Calculated properties

When the reaction CH2CCCCH* → CHCCCCH* + H* on Mo(110) is calculated with harmonic transition-state theory on optB88-vdW//rev-vdW-DF2 (remark: the same calculation in rev-vdW-DF2 missed its lab check on barriers), the log₁₀ of the forward rate constant k_f (s⁻¹) at 200 °C is 7.0, the log₁₀ of the forward rate constant k_f (s⁻¹) at 300 °C is 8.0, the log₁₀ of the forward rate constant k_f (s⁻¹) at 400 °C is 8.7 and the log10 of the backward rate constant in site⁻¹ s⁻¹ at 300 °C and unit coverages is 4.1.
We ran ωB97M-V/SMD//B3LYP-D4 on the aqueous cleavage of the Si-N bond of Si(NH2)3-NHSiH3 (a cluster model of silicon nitride) by HF with H3PO4 (3 further explicit waters, etchant at 1 mol/L, its parts already together, associative path) (remark: this method missed its lab check) and found that its E_el(reactant complex) − E_el(separated reactants) is -88.6 kJ/mol, its ΔE_elec of the first intermediate (adduct) vs. separated reactants is -176.3 kJ/mol, its ΔE_elec of the H-transfer transition state TS2 vs. separated reactants is -162.0 kJ/mol, its electronic energy of the adduct intermediate IM2 with respect to the separated reactants is -164.9 kJ/mol, its E_elec of the Si–O bond-forming transition state TS3 relative to the sum of the isolated reactant energies is -140.2 kJ/mol and its electronic energy of INT3 (adduct) relative to the separated reactants is -181.7 kJ/mol.
We ran r2SCAN+rVV10 on bis(acetylacetonato)dioxomolybdenum adsorbed on bare W(110) surface (1.48 nm² cell) (remark: the adsorbed molecule has a nearly broken bond) and found that its molecular adsorption energy, E(surface + molecule) − E(surface) − E(molecule) is -6.31 eV.
When S substituting for Al at the coincidence interface of Al3Sc(111) with O-terminated α-quartz SiO2(0001) (one solute atom per 0.87 nm², matched at 3:4 surface cells, rotated by 30°, SiO2 strained by 1.7% and 1.7%) is calculated with PBEsol (remark: not checked against measurements; an idealized interface, with no sites tried inside the SiO2; the partner has distorted; a lower structure may exist), the ΔE_seg for the lowest-energy segregation site, bulk Al3Sc substitutional reference (negative = attractive) is -2.57 eV.
When Al0.75Sc0.25N in the flat-layer P6_3/mmc-type hexagonal structure (planarity imposed), 8.33% of cation sites occupied by B (clamped to the wurtzite phase's (0001) plane at -2% biaxial strain, one quasi-random Al32Sc12B4N48 cell) is calculated with LDA (remark: not checked against measurements), the a lattice parameter is 3.123 angstrom and the unit-cell parameter c is 4.591 angstrom.
We ran r2SCAN+rVV10 on Al0.75Sc0.25N in the flat-layer P6_3/mmc-type hexagonal structure (planarity imposed), 12.5% of cation sites occupied by Lu (stress-free, one quasi-random Al30Sc12Lu6N48 cell) (remark: the same calculation in HSE06 missed its lab check) and found that its theoretical VBM–CBM gap (counting any defect levels) is 1.86 eV.
When one impact of a neutral 14.3 eV Xe atom on bare Pt(111) surface (incident at 45° from the normal, on a line that passes 1.69 Å from Pt at the top and 0.41 Å from Pt at the top, slab at 0 K, depths below the host's highest atom, negative above it) is calculated with r2SCAN molecular dynamics (remark: one trajectory, not a mean), the depth of the incident particle at 77.5 fs is -1.92 angstrom, the depth of the incident particle at 91.4 fs is -1.78 angstrom, the depth of the incident particle at 128.8 fs is -2.03 angstrom, the depth of the incident particle at 165.8 fs is -2.83 angstrom, the depth of the incident particle at 202.2 fs is -3.65 angstrom and the depth of the incident particle at 238.6 fs is -4.47 angstrom.
We ran a collision-limit estimate on ωB97M-V//PBE0-D3(BJ) on the gas-phase reaction AsEt → As + Et (remark: not checked against measurements) and found that its log10 of an upper bound on the high-pressure rate constant in s⁻¹ at 200 °C is -7.7, its log10 of an upper bound on the high-pressure rate constant in s⁻¹ at 300 °C is -3.5 and its log10 of an upper bound on the high-pressure rate constant in s⁻¹ at 400 °C is -0.5.
We ran r2SCAN+rVV10//rev-vdW-DF2 on the reaction Rh(acac)3(g) + 3/2 CH3OH(g) → Rh(s) + 3 Hacac(g) + 3/2 HCHO(g) (Hacac: acetylacetone (enol), acac: acetylacetonate) (remark: this method missed its lab check, putting depositions too far uphill) and found that its reaction energy without zero-point or thermal corrections is 1.43 eV, its Gibbs free energy of reaction at 200 °C and 1 bar partial pressure of each gas is -0.58 eV, its Gibbs free energy of reaction at 300 °C and 1 bar partial pressure of each gas is -0.93 eV and its Gibbs free energy of reaction at 400 °C and 1 bar partial pressure of each gas is -1.28 eV.
When the first intermediate in the aqueous cleavage of the Si-N bond of Si(OH)3-N(SiH3)2 (a cluster model of silicon nitride) by HF (3 further explicit waters, etchant at 1 mol/L, associative path; at this point: adduct) is calculated with B3LYP-D4/C-PCM, the length of the Si–N bond to the leaving group is 1.756 angstrom, the length of the new Si-F bond is 1.752 angstrom and the new bond–leaving group bond angle is 91 deg.
We ran PBE0-D3(BJ) on r2SCAN+rVV10 geometries on one CO molecule in densified amorphous SiO2 (at one cell's bottleneck, in a ring of 8 Si and 8 O atoms, centred 1.67 Å from the nearest atom of the undisturbed glass, closest contact C to O 2.42 Å) (remark: not checked against measurements; the glass is a bond-switching model) and found that its energy barrier for permeation from the gas phase to the highest saddle point on the most favourable path through the glass is 1.67 eV and its diffusion barrier (highest point on the lowest-barrier path through the glass, relative to the lowest-energy site) is 1.84 eV.
When the gas-phase dissociative electron attachment e⁻ + Te(SiMe3) → Te⁻ + SiMe3 is calculated with CCSD(T)//ωB97X-D3(BJ) (remark: not checked against measurements), the thermochemical threshold at 0 K is 0.98 eV.
When a surface O atom (bonded to 2 Ga, and to Hf of the adsorbate; 0.1 Å above the adsorbate-free surface's top heavy atom) beside the adsorbed product of the step HfCl4 → HfCl3* + Cl* on bare β-Ga2O3(010) (coverage 0.73 per nm²) is calculated with HSE06 ΔSCF on r2SCAN+rVV10 geometries (remark: its lab check passed, but had no case like this; the surface is metastable, as it has a lower form; the product may have lower forms), the O 1s binding energy (referenced to the vacuum level of the adsorbate-free surface, calibrated to one measured line) is 537.23 eV and the binding energy offset of the oxygen 1s photoemission peak from the substrate's own peak is 0.94 eV.
We ran ωB97M-V without VV10//ωB97X-D3(BJ) on gaseous Ru(NMe2) (name: (dimethylamido)ruthenium) and found that its magnitude of the dipole moment is 1.29 D.
We ran PW6B95-D3(BJ)//ωB97X-D3(BJ) on the gas-phase abstraction Ru(PhEt)(chd) + OH → Ru(cyclo[C(CHCH3)CHCHCHCHCH])(chd) + H2O (PhEt: ethylbenzene, chd: 1,3-cyclohexadiene) (remark: the same calculation in ωB97M-V missed its lab check on activation energies) and found that its Δ‡H at 298 K (doublet PES, referenced to separated reactants) is -60.0 kJ/mol.
We ran r2SCAN-D4//ωB97X-D3(BJ) on the gas-phase ion-pair formation e⁻ + TMCTS → C4H15O4Si4⁺ (SMILES C[Si]1O[SiH](C)O[SiH](C)O[SiH](C)O1) + H⁻ + e⁻ (parent molecule: 2,4,6,8-tetramethylcyclotetrasiloxane) (remark: not checked against measurements) and found that its thermochemical threshold at 0 K is 9.04 eV.